Computed values

We ran r²SCAN on Co8N in No. 225 and found that its elongation of the Wulff shape is 1, its flatness of the Wulff construction is 1, its Wulff-shape surface energy Σγ_hkl A_hkl/ΣA_hkl is 2.099 J/m2, its E_f of a 5 nm nanoparticle is 0.252 eV per atom and its Wulff crystal sphericity is 0.96.

We ran r²SCAN on AlB2-type NbB2 in P6/mmm and found that its elongation of the Wulff shape is 1, its flatness of the Wulff construction is 1.04, its Wulff-shape surface energy Σγ_hkl A_hkl/ΣA_hkl is 1.81 J/m2, its E_f of a 5 nm nanoparticle is -0.612 eV per atom, its Wulff crystal sphericity is 0.88 and its relative area of the {0001} form in the equilibrium morphology is 0.0 %.

We ran r2SCAN+rVV10 on RbCeTe2 in No. 166 and found that its elongation of the Wulff shape is 1, its flatness of the Wulff construction is 1.01, its Wulff-shape surface energy Σγ_hkl A_hkl/ΣA_hkl is 0.39 J/m2 and its E_f of a 5 nm nanoparticle is -1.526 eV per atom.

When K3Ir2Zn7 in No. 139 is calculated with r2SCAN+rVV10, the elongation of the Wulff shape is 1, the flatness of the Wulff construction is 2.833, the area fraction of the dominant facet family in the Wulff shape is 60 %, the Wulff-shape surface energy Σγ_hkl A_hkl/ΣA_hkl is 0.43 J/m2 and the E_f of a 5 nm nanoparticle is 0.110 eV per atom.

We ran r²SCAN on Hf3ZrN4 in P63/mmc and found that its elongation of the Wulff shape is 1.24, its flatness of the Wulff construction is 1, its area fraction of the dominant facet family in the Wulff shape is 46 %, its Wulff-shape surface energy Σγ_hkl A_hkl/ΣA_hkl is 2.13 J/m2, its E_f of a 5 nm nanoparticle is -1.715 eV per atom and its Wulff crystal sphericity is 0.94.

We ran r²SCAN on D88 Zr5Si3 and found that its elongation of the Wulff shape is 1, its flatness of the Wulff construction is 1.139, its area fraction of the dominant facet family in the Wulff shape is 32 %, its Wulff-shape surface energy Σγ_hkl A_hkl/ΣA_hkl is 1.98 J/m2, its E_f of a 5 nm nanoparticle is -0.571 eV per atom and its Wulff crystal sphericity is 0.96.

When clinoenstatite-type magnesium metagermanate is calculated with r²SCAN, the elongation of the Wulff shape is 1.197, the flatness of the Wulff construction is 1.2, the area fraction of the dominant facet family in the Wulff shape is 44 %, the Wulff-shape surface energy Σγ_hkl A_hkl/ΣA_hkl is 1.14 J/m2, the E_f of a 5 nm nanoparticle is -2.247 eV per atom and the Wulff crystal sphericity is 0.90.

We ran r2SCAN+rVV10 on Cd2SnSiAs4 in No. 82 and found that its elongation of the Wulff shape is 1.02, its flatness of the Wulff construction is 1, its area fraction of the dominant facet family in the Wulff shape is 40 %, its Wulff-shape surface energy Σγ_hkl A_hkl/ΣA_hkl is 0.759 J/m2, its E_f of a 5 nm nanoparticle is -0.028 eV per atom and its Wulff crystal sphericity is 0.95.

We ran r²SCAN on Gd3YO6 in No. 148 and found that its elongation of the Wulff shape is 1, its flatness of the Wulff construction is 1.01, its area fraction of the dominant facet family in the Wulff shape is 23 %, its Wulff-shape surface energy Σγ_hkl A_hkl/ΣA_hkl is 1.28 J/m2, its E_f of a 5 nm nanoparticle is -3.586 eV per atom and its Wulff crystal sphericity is 0.94.

We ran r2SCAN+rVV10 on Sc5Se7 in No. 12 and found that its elongation of the Wulff shape is 1.02, its flatness of the Wulff construction is 1.21, its area fraction of the dominant facet family in the Wulff shape is 38 %, its Wulff-shape surface energy Σγ_hkl A_hkl/ΣA_hkl is 0.675 J/m2, its E_f of a 5 nm nanoparticle is -1.796 eV per atom and its Wulff crystal sphericity is 0.89.

We ran r²SCAN on XA-type Fe2CoSi and found that its elongation of the Wulff shape is 1, its flatness of the Wulff construction is 1, its area fraction of the dominant facet family in the Wulff shape is 54 %, its Wulff-shape surface energy Σγ_hkl A_hkl/ΣA_hkl is 2.407 J/m2, its E_f of a 5 nm nanoparticle is -0.114 eV per atom and its Wulff crystal sphericity is 0.96.

We ran r2SCAN+rVV10 on Hf4GaC2 in No. 63 and found that its elongation of the Wulff shape is 1.01, its flatness of the Wulff construction is 1.05, its area fraction of the dominant facet family in the Wulff shape is 45.1 %, its Wulff-shape surface energy Σγ_hkl A_hkl/ΣA_hkl is 2.39 J/m2, its E_f of a 5 nm nanoparticle is -0.548 eV per atom and its Wulff crystal sphericity is 0.91.